| compound | symmetry | case | theory | result |
|---|---|---|---|---|
| YGeO | P4/nmm | - | DFT-r2SCAN | ρ_calc 5.31 g cm⁻³; energy above the convex hull of competing phases 52 meV atom⁻¹; cohesive energy Ec 5.94 eV/atom; density of states at the Fermi level 0.19 per eV per atom |
| rhombohedral Cu3Li2Ge | R-3m | - | r2SCAN+rVV10 | ρ_calc 5.63 g cm⁻³; energy above the convex hull of competing phases 63 meV atom⁻¹; cohesive energy Ec 3.44 eV/atom; density of states at the Fermi level 0.34 per eV per atom |
| orthorhombic Ga3ZnZr3 | Cmcm | - | DFT-r2SCAN | ρ_calc 7.08 g cm⁻³; energy above the convex hull of competing phases 58 meV atom⁻¹; cohesive energy Ec 4.46 eV/atom; density of states at the Fermi level 0.60 per eV per atom |
| hexagonal AlPt2Th | P63/mmc | NSP calculation | DFT-r2SCAN | ρ_calc 13.42 g cm⁻³; cohesive energy Ec 6.47 eV/atom; density of states at the Fermi level 0.603 per eV per atom |
| orthorhombic TaHfGe | Pnma | - | r2SCAN+rVV10 | ρ_calc 13.35 g cm⁻³; energy above the convex hull of competing phases -49 meV atom⁻¹; cohesive energy Ec 7.03 eV/atom; density of states at the Fermi level 0.44 per eV per atom |
| tetragonal SnSr3O5 | I4/mcm | - | r2SCAN+rVV10 | ρ_calc 5.44 g cm⁻³; energy above the convex hull of competing phases 182 meV atom⁻¹; cohesive energy Ec 5.22 eV/atom |
| Ag8Hg3Sn4WSe16 | P1 | - | r2SCAN+rVV10 | ρ_calc 6.45 g cm⁻³; energy above the convex hull of competing phases 113 meV atom⁻¹; cohesive energy Ec 3.11 eV/atom |
| cubic Bi2Au | Pa-3 | - | DFT-r2SCAN | ρ_calc 12.04 g cm⁻³; energy above the convex hull of competing phases 3 meV atom⁻¹; cohesive energy Ec 2.67 eV/atom; density of states at the Fermi level 0.49 per eV per atom |
| tetragonal SnFeAg2Se4 | I-4 | - | DFT-r2SCAN | ρ_calc 5.56 g cm⁻³; energy above the convex hull of competing phases 8 meV atom⁻¹; cohesive energy Ec 3.30 eV/atom |
| tetragonal InAu3Pd4 | I4/mmm | - | DFT-r2SCAN | ρ_calc 14.31 g cm⁻³; energy above the convex hull of competing phases -13 meV atom⁻¹; cohesive energy Ec 3.95 eV/atom; density of states at the Fermi level 0.17 per eV per atom |
| HgCd4Se5 | R3m | - | r2SCAN+rVV10 | ρ_calc 6.09 g cm⁻³; energy above the convex hull of competing phases 7 meV atom⁻¹; cohesive energy Ec 2.58 eV/atom |
| monoclinic Al2Ga4O9 | C2/m | - | r2SCAN+rVV10 | ρ_calc 5.29 g cm⁻³; energy above the convex hull of competing phases 5 meV atom⁻¹; cohesive energy Ec 5.57 eV/atom |
| Ag8Hg16In7RuSe32 | P1 | - | r2SCAN+rVV10 | ρ_calc 6.98 g cm⁻³; energy above the convex hull of competing phases 68 meV atom⁻¹; cohesive energy Ec 2.63 eV/atom; density of states at the Fermi level 0.03 per eV per atom |
| Ag6HfF12 | R-3 | - | r2SCAN+rVV10 | ρ_calc 6.15 g cm⁻³; energy above the convex hull of competing phases 50 meV atom⁻¹; cohesive energy Ec 3.88 eV/atom; density of states at the Fermi level 0.43 per eV per atom |
| Sr2Pd | Pnma | - | DFT-r2SCAN | ρ_calc 4.77 g cm⁻³; energy above the convex hull of competing phases 51 meV atom⁻¹; cohesive energy Ec 2.97 eV/atom; density of states at the Fermi level 0.38 per eV per atom |
| triclinic W2CuDyO8 | P-1 | - | DFT-r2SCAN | ρ_calc 7.79 g cm⁻³; energy above the convex hull of competing phases 22 meV atom⁻¹ |